Relaxed structures from a DFT study of interstitial Si near the interface of SiO2 on Si(001) (model 3)

They can include metastable forms and reference structures, such as a clean host or a free molecule. Learned potentials proposed many of the starting structures, and made any amorphous part.

A periodic cell (H6O69Si134, charge +2), relaxed in HSE06:
209
Lattice="10.8886 0 0 0 10.8886 0 0.5359 0.1607 30.0152" pbc="T T T"
O 2.829 8.192 0.174
O 8.329 2.712 0.277
Si 1.675 7.102 0.621
Si 3.946 9.314 0.643
Si 1.302 1.289 0.734
Si 4.423 4.115 0.651
Si 7.264 1.566 0.792
Si 7.474 7.382 0.799
Si 9.162 9.103 0.769
Si 9.444 3.78 0.853
Si 2.843 5.421 1.863
Si 2.84 0.03 1.985
Si 8.34 5.523 1.993
Si 0.11 8.208 1.986
Si 5.594 8.215 1.958
Si 5.69 2.773 2.072
Si 8.318 10.85 2.112
Si 0.064 2.627 2.188
Si 4.238 1.388 3.336
Si 1.508 4.096 3.329
Si 4.24 6.77 3.274
Si 6.997 4.169 3.411
Si 9.733 6.795 3.391
Si 1.471 9.569 3.36
Si 6.856 9.572 3.417
Si 9.649 1.274 3.527
Si 2.87 8.158 4.641
Si 2.871 2.745 4.695
Si 0.183 5.44 4.742
Si 5.574 5.477 4.728
Si 8.295 8.175 4.692
Si 5.547 0.049 4.768
Si 8.309 2.745 4.762
Si 0.161 10.854 4.822
Si 1.519 1.385 6.091
Si 6.93 1.4 6.106
Si 4.225 4.102 6.073
Si 9.698 4.084 6.096
Si 1.538 6.822 6.066
Si 6.946 6.832 6.081
Si 4.19 9.525 6.06
Si 9.643 9.504 6.108
Si 5.578 2.756 7.445
Si 2.88 5.465 7.439
Si 8.315 5.451 7.419
Si 0.145 8.154 7.425
Si 5.575 8.195 7.429
Si 2.855 10.892 7.432
Si 8.299 10.909 7.443
Si 0.153 2.726 7.459
Si 4.217 1.38 8.77
Si 9.663 1.37 8.817
Si 1.523 4.092 8.792
Si 6.958 4.103 8.794
Si 4.234 6.83 8.81
Si 9.683 6.796 8.779
Si 1.483 9.534 8.784
Si 6.925 9.56 8.795
Si 2.883 2.731 10.144
Si 11.046 5.441 10.134
Si 8.304 8.166 10.097
Si 5.561 10.941 10.14
Si 8.299 2.744 10.173
Si 5.611 5.464 10.15
Si 2.85 8.196 10.153
Si 11.025 10.883 10.157
Si 1.527 1.359 11.488
Si 6.894 1.405 11.528
Si 4.257 4.093 11.501
Si 9.696 4.104 11.51
Si 1.506 6.797 11.5
Si 6.978 6.824 11.5
Si 9.632 9.508 11.473
Si 4.195 9.599 11.497
Si 11.058 2.708 12.818
Si 2.917 5.455 12.846
Si 10.968 8.114 12.819
Si 5.597 8.236 12.773
Si 8.232 10.854 12.794
Si 8.355 5.479 12.876
Si 2.849 10.928 12.92
Si 5.565 2.782 12.952
Si 9.624 1.321 14.053
Si 4.287 6.896 14.15
Si 1.423 9.467 14.13
Si 1.554 4.07 14.168
Si 6.89 9.531 14.221
Si 4.214 1.398 14.341
Si 7.017 4.151 14.267
Si 9.663 6.826 14.315
Si 10.904 10.803 15.413
Si 8.397 2.687 15.496
Si 11.085 5.375 15.544
Si 5.891 5.825 15.547
Si 2.851 8.199 15.479
Si 8.266 8.24 15.635
Si 5.582 10.894 15.64
Si 2.982 2.924 15.691
O 1.08 0.934 16.152
Si 4.293 4.621 16.53
Si 10.093 3.668 16.785
Si 1.724 6.631 16.794
Si 7.236 1.183 16.862
Si 4.006 9.645 16.881
Si 9.386 9.819 16.913
O 2.334 2.714 17.245
Si 0.821 2.062 17.285
Si 6.927 7.159 17.256
O 3.091 5.617 17.43
O 8.316 10.97 17.452
H 3.083 10.557 17.608
O 6.545 2.121 18.052
H 9.663 4.089 18.13
O 4.856 4.268 18.173
O 1.082 7.171 18.183
O 10.009 9.001 18.198
Si 5.343 8.507 18.367
O 0.343 1.306 18.621
Si 6.245 3.458 18.865
O 7.464 4.498 18.877
O 9.556 6.452 18.928
Si 10.617 7.69 18.936
Si 3.562 5.182 19.076
Si 7.983 6.053 19.137
O 5.972 9.73 19.262
O 4.669 7.43 19.488
Si 10.887 1.218 20.198
O 5.646 3.181 20.301
O 11.077 8.115 20.413
O 9.289 1.107 20.499
O 4.69 0.763 20.719
O 7.732 6.301 20.722
Si 5.638 10.346 20.732
O 0.687 10.747 20.749
O 0.58 2.567 20.838
O 3.171 2.861 21.061
Si 4.513 7.621 21.144
Si 4.659 2.289 21.247
Si 10.943 9.399 21.398
O 7.027 10.794 21.38
O 1.551 4.888 21.542
O 3.005 7.166 21.477
O 4.837 9.161 21.5
Si 8.587 0.17 21.642
O 9.356 9.638 21.62
Si 1.727 3.269 21.717
O 5.525 6.654 21.915
Si 7.018 6.087 22.181
Si 2.319 6.023 22.415
O 6.959 4.521 22.593
O 5.242 2.479 22.726
O 0.805 9.12 22.781
O 8.757 0.876 23.064
O 1.561 2.729 23.21
O 3.503 5.224 23.156
O 7.694 6.927 23.371
O 1.369 6.691 23.509
Si 6.221 3.459 23.589
H 1.974 3.171 23.96
Si 0.653 8.059 23.994
O 10 7.725 24.213
O 7.244 2.526 24.394
Si 8.117 1.169 24.518
O 5.349 4.288 24.659
Si 3.947 5.078 24.702
Si 8.579 7.199 24.715
O 7.194 10.788 24.947
O 2.757 4.184 25.343
O 4.106 6.535 25.348
O 1.305 8.644 25.319
O 9.349 1.431 25.517
O 8.74 5.803 25.523
O 7.956 8.354 25.662
O 5.446 8.812 25.751
H 2.841 10.576 25.863
Si 6.888 9.542 25.953
O 0.773 2.683 26.195
Si 4.555 7.641 26.451
Si 2.144 9.433 26.461
Si 10.167 2.224 26.66
Si 2.049 3.553 26.662
O 9.357 3.596 26.983
Si 8.985 5.177 27.003
O 3.235 8.362 27.042
O 3.144 2.607 27.365
O 5.311 4.147 27.438
O 6.938 10.171 27.445
O 1.652 4.773 27.623
O 5.404 6.824 27.567
O 1.123 9.968 27.591
O 10.207 6.01 27.691
O 5.4 1.443 27.766
O 7.618 5.367 27.831
O 10.348 1.17 27.878
Si 4.595 2.814 28.041
Si 6.04 5.437 28.124
Si 6.169 0.224 28.519
Si 0.59 5.524 28.579
Si 11.032 10.767 28.599
O 9.938 9.735 29.209
O 1.386 6.719 29.316
O 5.112 10.188 29.324
H 7.731 7.293 29.383
O 7.228 0.915 29.513
O 4.433 3.117 29.623
O 10.907 4.455 29.633
O 5.795 5.346 29.727
H 2.39 2.383 29.768
O 0.951 0.364 29.905

A periodic cell (H6O69Si134), relaxed in HSE06:
209
Lattice="10.8886 0 0 0 10.8886 0 0.5359 0.1607 30.0152" pbc="T T T"
O 2.82 8.165 0.185
O 8.311 2.688 0.29
Si 1.68 7.067 0.649
Si 1.272 1.246 0.734
Si 4.402 4.069 0.658
Si 3.933 9.29 0.654
Si 7.247 1.541 0.811
Si 7.45 7.346 0.797
Si 9.145 9.059 0.763
Si 9.429 3.737 0.898
Si 2.832 5.381 1.878
Si 8.306 5.488 1.998
Si 0.086 8.166 1.987
Si 5.573 8.179 1.962
Si 2.811 10.885 1.989
Si 5.655 2.725 2.082
Si 8.299 10.809 2.108
Si 0.039 2.569 2.213
Si 4.201 1.35 3.345
Si 1.478 4.059 3.332
Si 4.212 6.74 3.282
Si 6.955 4.136 3.412
Si 9.697 6.761 3.393
Si 1.435 9.535 3.36
Si 6.828 9.542 3.415
Si 9.612 1.227 3.542
Si 2.828 8.123 4.641
Si 2.832 2.709 4.698
Si 0.142 5.4 4.741
Si 5.533 5.441 4.732
Si 8.256 8.141 4.689
Si 8.263 2.706 4.761
Si 0.123 10.809 4.828
Si 5.508 10.896 4.768
Si 1.473 1.351 6.087
Si 6.879 1.366 6.106
Si 9.648 4.049 6.093
Si 4.175 4.07 6.073
Si 1.489 6.79 6.063
Si 6.899 6.803 6.073
Si 4.143 9.49 6.059
Si 9.596 9.467 6.108
Si 5.519 2.72 7.441
Si 2.822 5.43 7.435
Si 8.257 5.42 7.408
Si 10.98 8.118 7.423
Si 5.522 8.157 7.423
Si 2.804 10.858 7.427
Si 8.246 10.871 7.437
Si 10.989 2.685 7.451
Si 4.153 1.35 8.767
Si 9.605 1.335 8.807
Si 1.456 4.059 8.783
Si 6.891 4.077 8.78
Si 4.175 6.795 8.799
Si 9.614 6.767 8.767
Si 1.425 9.507 8.775
Si 6.865 9.525 8.786
Si 2.813 2.702 10.14
Si 8.234 2.716 10.144
Si 5.537 5.425 10.145
Si 10.959 5.401 10.112
Si 8.234 8.131 10.093
Si 2.785 8.159 10.132
Si 5.501 10.906 10.124
Si 10.962 10.851 10.153
Si 1.44 1.348 11.486
Si 6.831 1.388 11.494
Si 4.177 4.063 11.504
Si 9.6 4.077 11.497
Si 1.426 6.752 11.454
Si 6.903 6.785 11.49
Si 9.567 9.472 11.466
Si 4.129 9.563 11.469
Si 5.511 8.188 12.749
Si 10.97 2.716 12.817
Si 2.799 5.422 12.824
Si 10.892 8.042 12.788
Si 8.178 10.859 12.763
Si 5.508 2.743 12.93
Si 8.251 5.426 12.884
Si 2.78 10.901 12.877
Si 9.535 1.343 14.063
Si 4.163 6.861 14.1
Si 1.353 9.425 14.05
Si 6.826 9.524 14.14
Si 1.44 4.066 14.193
Si 4.129 1.378 14.294
Si 6.89 4.132 14.3
Si 9.595 6.748 14.3
Si 10.808 10.73 15.318
Si 2.738 8.162 15.427
Si 8.268 2.659 15.545
Si 5.61 5.717 15.53
Si 8.183 8.199 15.511
Si 2.945 2.947 15.623
Si 10.988 5.361 15.643
Si 5.49 10.837 15.563
O 1.016 0.664 16.214
Si 10.051 3.542 16.802
Si 4.067 4.588 16.774
Si 1.718 6.6 16.841
Si 3.932 9.589 16.821
Si 9.316 9.75 16.798
Si 7.117 1.068 16.852
Si 6.773 7.132 16.989
O 2.29 2.546 17.117
Si 0.804 1.905 17.226
O 2.907 5.602 17.348
O 8.258 10.883 17.353
H 3.039 10.542 17.531
Si 8.13 5.489 17.939
O 6.427 1.786 18.144
O 4.691 3.818 18.06
O 10.059 9.115 18.113
O 1.152 7.359 18.17
H 9.752 3.691 18.252
Si 5.352 8.512 18.284
O 7.229 4.249 18.54
O 0.434 1.28 18.68
Si 6.017 3.233 18.746
Si 11.023 8.226 19.044
O 5.994 9.811 19.085
O 4.823 7.524 19.485
Si 8.713 6.474 19.903
O 10.103 7.251 19.961
O 0.929 9.098 20.142
Si 11.003 1.636 20.218
O 5.712 3.071 20.314
O 0.662 3.115 20.498
O 9.414 1.519 20.552
Si 5.818 10.401 20.587
O 4.713 0.685 20.76
O 3.205 2.839 21.134
Si 4.872 7.657 21.098
O 7.229 10.991 21.059
O 0.865 0.57 21.2
Si 4.688 2.238 21.239
O 1.943 5.208 21.264
O 8.405 5.948 21.388
O 9.631 9.948 21.407
Si 11.264 9.933 21.415
Si 8.723 0.405 21.514
Si 1.824 3.601 21.505
O 5.373 9.14 21.509
O 5.869 6.557 21.731
O 3.381 7.43 21.658
Si 2.553 6.237 22.34
Si 7.175 5.956 22.451
O 5.244 2.379 22.752
O 0.857 9.336 22.824
O 6.954 4.434 22.906
O 8.704 0.915 23.04
O 1.294 3.233 22.981
O 3.584 5.329 23.195
O 1.43 6.839 23.322
Si 6.132 3.31 23.724
O 7.573 6.91 23.692
H 1.761 3.504 23.775
Si 0.679 8.144 23.903
O 10.021 7.765 24.138
Si 8.111 1.093 24.521
O 7.126 2.369 24.565
Si 3.907 5.049 24.737
O 5.184 4.079 24.778
Si 8.683 7.207 24.832
O 7.296 10.641 24.946
O 2.614 4.257 25.315
O 1.316 8.602 25.302
O 9.355 1.389 25.508
O 4.159 6.46 25.451
O 8.949 5.795 25.585
O 5.561 8.71 25.799
H 2.822 10.563 25.844
O 8.124 8.322 25.873
Si 6.983 9.469 26.02
O 0.765 2.62 26.188
Si 2.151 9.4 26.436
Si 4.602 7.602 26.503
Si 2.018 3.53 26.63
Si 10.162 2.17 26.66
O 9.379 3.548 27.031
O 3.277 8.371 27.026
Si 9.034 5.136 27.057
O 3.168 2.609 27.278
O 5.334 4.132 27.469
O 6.95 10.173 27.479
O 1.13 9.915 27.583
O 1.626 4.691 27.665
O 5.404 6.811 27.675
O 5.377 1.424 27.783
O 7.626 5.347 27.808
O 10.203 5.963 27.828
O 10.342 1.108 27.874
Si 4.582 2.806 28.027
Si 6.061 5.411 28.165
Si 6.152 0.211 28.535
Si 0.612 5.458 28.65
Si 11.03 10.707 28.59
O 9.932 9.676 29.198
O 1.427 6.665 29.334
O 5.097 10.166 29.334
H 7.704 7.267 29.38
O 7.204 0.907 29.528
O 4.371 3.113 29.604
O 10.958 4.396 29.722
H 2.346 2.338 29.756
O 5.841 5.277 29.768
O 0.938 0.305 29.902

A periodic cell (H6O69Si134, charge +1, net moment 1 μB), relaxed in HSE06:
209
Lattice="10.8886 0 0 0 10.8886 0 0.5359 0.1607 30.0152" pbc="T T T"
O 2.83 8.163 0.185
O 8.323 2.689 0.287
Si 1.693 7.066 0.649
Si 1.28 1.233 0.727
Si 4.41 4.054 0.663
Si 3.942 9.287 0.656
Si 7.259 1.542 0.806
Si 7.457 7.337 0.788
Si 9.153 9.047 0.758
Si 9.446 3.727 0.903
Si 2.842 5.376 1.872
Si 8.318 5.485 1.989
Si 0.096 8.165 1.983
Si 5.583 8.174 1.953
Si 2.822 10.885 1.986
Si 5.667 2.719 2.084
Si 8.309 10.803 2.095
Si 0.05 2.554 2.213
Si 4.21 1.348 3.341
Si 1.486 4.055 3.321
Si 4.222 6.737 3.271
Si 6.965 4.137 3.403
Si 9.707 6.761 3.382
Si 1.443 9.538 3.353
Si 6.837 9.54 3.402
Si 9.617 1.219 3.536
Si 2.839 8.124 4.625
Si 2.842 2.711 4.687
Si 8.273 2.707 4.747
Si 0.152 5.401 4.725
Si 5.545 5.443 4.721
Si 8.268 8.142 4.675
Si 0.131 10.809 4.821
Si 5.519 10.895 4.755
Si 1.498 6.793 6.044
Si 4.153 9.492 6.041
Si 1.479 1.359 6.073
Si 6.888 1.369 6.089
Si 4.184 4.074 6.058
Si 9.656 4.055 6.073
Si 6.911 6.806 6.057
Si 9.604 9.468 6.096
Si 5.528 2.723 7.421
Si 10.996 2.7 7.432
Si 2.833 5.438 7.416
Si 8.269 5.424 7.389
Si 10.992 8.121 7.405
Si 5.535 8.162 7.402
Si 2.812 10.864 7.402
Si 8.256 10.878 7.418
Si 4.156 1.355 8.742
Si 9.627 6.773 8.747
Si 9.611 1.351 8.781
Si 1.462 4.076 8.763
Si 6.902 4.082 8.754
Si 4.187 6.805 8.774
Si 1.436 9.515 8.751
Si 6.874 9.534 8.764
Si 2.816 2.712 10.108
Si 8.234 2.722 10.124
Si 5.551 5.434 10.112
Si 10.974 5.421 10.1
Si 8.251 8.144 10.066
Si 2.804 8.177 10.106
Si 5.501 10.91 10.096
Si 10.976 10.873 10.115
Si 1.446 6.787 11.433
Si 9.582 9.507 11.424
Si 1.452 1.358 11.46
Si 6.817 1.392 11.466
Si 4.183 4.071 11.458
Si 9.609 4.085 11.464
Si 6.915 6.798 11.452
Si 4.138 9.576 11.457
Si 5.528 8.193 12.722
Si 8.165 10.859 12.723
Si 10.966 2.713 12.784
Si 2.826 5.44 12.778
Si 8.264 5.443 12.838
Si 10.939 8.128 12.751
Si 5.48 2.74 12.897
Si 2.795 10.927 12.866
Si 9.519 1.334 14.019
Si 1.461 4.073 14.121
Si 4.187 6.865 14.072
Si 1.379 9.492 14.085
Si 6.834 9.525 14.124
Si 6.88 4.128 14.217
Si 9.629 6.813 14.19
Si 4.113 1.396 14.314
Si 10.8 10.793 15.342
Si 2.788 8.187 15.403
Si 8.23 2.668 15.482
Si 11.06 5.468 15.492
Si 5.62 5.671 15.486
Si 8.254 8.222 15.471
Si 2.893 2.974 15.635
Si 5.514 10.853 15.552
O 0.848 0.933 16.203
Si 9.985 3.732 16.601
Si 4.065 4.588 16.758
Si 1.764 6.641 16.808
Si 4.048 9.522 16.823
Si 9.34 9.76 16.822
Si 7.132 1.077 16.853
Si 6.887 7.037 16.902
O 2.181 2.712 17.152
Si 0.693 2.098 17.303
O 2.941 5.641 17.332
O 8.271 10.893 17.357
H 3.168 10.423 17.622
H 9.404 4.584 17.851
O 4.688 3.806 18.038
O 1.167 7.388 18.126
O 10.013 9.064 18.145
O 6.446 1.79 18.152
Si 8.009 5.505 18.287
Si 5.477 8.428 18.307
O 11.185 1.402 18.698
O 7.157 4.236 18.744
Si 5.941 3.178 18.8
Si 11.044 8.21 19.049
O 6.02 9.766 19.109
O 4.948 7.422 19.485
O 10.215 7.156 19.97
O 0.927 9.117 20.128
Si 8.728 6.614 20.16
Si 10.918 1.673 20.271
O 5.575 2.986 20.336
O 9.337 1.532 20.599
O 0.586 3.141 20.565
Si 5.804 10.344 20.621
O 4.657 0.589 20.795
Si 4.931 7.571 21.107
O 7.185 10.985 21.106
O 0.811 0.579 21.186
O 3.108 2.722 21.219
Si 4.599 2.138 21.299
O 1.962 5.165 21.276
O 9.598 9.93 21.364
Si 11.233 9.933 21.406
Si 8.686 0.381 21.549
O 5.404 9.06 21.52
Si 1.773 3.577 21.572
O 8.513 5.928 21.589
O 3.422 7.357 21.61
O 5.936 6.484 21.743
Si 2.569 6.209 22.342
Si 7.195 5.893 22.558
O 5.21 2.306 22.783
O 0.816 9.333 22.812
O 6.946 4.354 22.927
O 1.221 3.263 23.047
O 8.72 0.852 23.079
O 3.591 5.312 23.212
O 1.44 6.854 23.285
Si 6.107 3.24 23.75
H 1.7 3.508 23.844
O 7.518 6.846 23.813
Si 0.657 8.131 23.891
O 9.996 7.734 24.108
Si 8.115 1.045 24.559
O 7.105 2.301 24.582
O 5.167 4.029 24.79
Si 3.905 5.02 24.756
Si 8.696 7.177 24.884
O 7.314 10.585 24.966
O 2.602 4.238 25.32
O 1.287 8.585 25.291
O 9.349 1.374 25.539
O 4.178 6.428 25.463
O 9.018 5.77 25.614
O 5.581 8.673 25.82
H 2.81 10.537 25.807
O 8.156 8.293 25.928
Si 6.999 9.43 26.056
O 0.759 2.607 26.2
Si 2.141 9.382 26.417
Si 4.601 7.579 26.515
Si 2.01 3.518 26.644
Si 10.162 2.156 26.689
O 3.267 8.352 27.002
O 9.38 3.529 27.072
Si 9.043 5.118 27.093
O 3.161 2.601 27.292
O 5.324 4.125 27.474
O 6.959 10.158 27.5
O 1.133 9.906 27.57
O 1.616 4.695 27.658
O 5.384 6.799 27.705
O 5.378 1.415 27.775
O 7.613 5.344 27.792
O 10.351 1.096 27.899
O 10.187 5.949 27.891
Si 4.58 2.793 28.033
Si 6.055 5.399 28.173
Si 6.154 0.21 28.539
Si 11.043 10.687 28.593
Si 0.622 5.451 28.671
O 9.944 9.654 29.193
O 1.442 6.663 29.337
O 5.098 10.17 29.338
H 7.708 7.258 29.371
O 7.206 0.918 29.523
O 4.378 3.094 29.612
H 2.339 2.326 29.743
O 11.004 4.378 29.749
O 5.857 5.256 29.777
O 0.958 0.273 29.907
